Calculated properties

Q: What does DFT (PBEsol) give for NbVN$_2$ (space group Imm2, No. 44) (remark: doubtful)?
A: The phonon-limited resistivity at 300 K is 28 μΩ cm.

Task: estimate the DFT (PBEsol) result for BaAl$_2$ (space group Fd$\bar{3}$m, No. 227).
Answer: phonon-limited resistivity at 300 K 29 μΩ cm

Task: estimate the DFT (PBEsol) result for Co$_2$TiSi$_2$ (space group I4/mmm, No. 139) (on the lattice of Co2HfSi2).
Answer: phonon-limited resistivity at 300 K 21 μΩ cm

Task: estimate the r2SCAN meta-GGA result for PtPd$_3$ (space group I4/mmm, No. 139).
Answer: phonon-limited resistivity at 300 K 13 μΩ cm

Task: estimate the DFT (PBEsol) result for ordered Hf$_{0.5}$Zr$_{0.5}$Zn (space group P4mm, No. 99).
Answer: phonon-limited resistivity at 300 K 31 μΩ cm

Task: estimate the r2SCAN meta-GGA result for WV3Si3Ge (space group Pm).
Answer: phonon-limited resistivity at 300 K 30 μΩ cm

Task: estimate the DFT (PBEsol) result for Ca$_2$Rh$_3$Al (space group R$\bar{3}$m, No. 166).
Answer: phonon-limited resistivity at 300 K 27 μΩ cm

Task: estimate the r2SCAN meta-GGA result for Nb$_2$SiC (space group P6$_3$/mmc, No. 194).
Answer: phonon-limited resistivity at 300 K 19 μΩ cm

Task: estimate the r2SCAN meta-GGA result for Y$_2$Sc$_6$C (space group Fm$\bar{3}$m, No. 225) (on the lattice of Y2Sc6O) (remark: doubtful).
Answer: phonon-limited resistivity at 300 K 124 μΩ cm

Task: estimate the r2SCAN meta-GGA result for MgSc$_3$Ru$_2$ (space group P4/mmm, No. 123).
Answer: phonon-limited resistivity at 300 K 12 μΩ cm

Q: What does r2SCAN meta-GGA give for NbAu (space group Cmme, No. 67)?
A: The phonon-limited resistivity at 300 K is 16 μΩ cm.

Q: What does DFT (PBEsol) give for Mo3Ag (space group Immm)?
A: The phonon-limited resistivity at 300 K is 34 μΩ cm.

Q: What does DFT (PBEsol) give for Zr$_3$NbC$_4$ (space group Cmmm, No. 65)?
A: The phonon-limited resistivity at 300 K is 18 μΩ cm.

Task: estimate the DFT (PBEsol) result for RhNiP (space group P4/nmm, No. 129).
Answer: phonon-limited resistivity at 300 K 16 μΩ cm

Q: What does r2SCAN meta-GGA give for IrPt$_2$ (space group I4/mmm, No. 139)?
A: The phonon-limited resistivity at 300 K is 14 μΩ cm.

Task: estimate the r2SCAN meta-GGA result for YZrP2 (space group P4/mmm).
Answer: phonon-limited resistivity at 300 K 27 μΩ cm

Q: What does r2SCAN meta-GGA give for ordered Mg$_{0.5}$Zn$_{0.5}$RhGa (space group P$\bar{3}$m1, No. 164)?
A: The phonon-limited resistivity at 300 K is 19 μΩ cm.

Task: estimate the r2SCAN meta-GGA result for ordered TaGe$_{0.5}$Si$_{1.5}$ (space group Amm2, No. 38).
Answer: phonon-limited resistivity at 300 K 10 μΩ cm
When TaGe0.5Si1.5 (alloy, P6222) is measured, the resistivity is 73 μΩ cm (298 K).

Q: What does DFT (PBEsol) give for Ni$_3$ZnAl$_2$ (space group P4/mmm, No. 123)?
A: The phonon-limited resistivity at 300 K is 7 μΩ cm.

Q: What does DFT (PBEsol) give for Lu$_3$Zn$_2$Ga (space group P4/mmm, No. 123)?
A: The phonon-limited resistivity at 300 K is 34 μΩ cm.

Q: What does DFT (PBEsol) give for BaSrCuGa (space group R3m)?
A: The phonon-limited resistivity at 300 K is 77 μΩ cm.

Q: What does r2SCAN meta-GGA give for BaCdAl$_2$Si (space group Imm2, No. 44)?
A: The phonon-limited resistivity at 300 K is 38 μΩ cm.

Task: estimate the r2SCAN meta-GGA result for YO (space group P6$_3$/mmc, No. 194).
Answer: phonon-limited resistivity at 300 K 35 μΩ cm

Task: estimate the r2SCAN meta-GGA result for ScTi$_2$Al$_4$ (space group I4/mmm, No. 139).
Answer: phonon-limited resistivity at 300 K 29 μΩ cm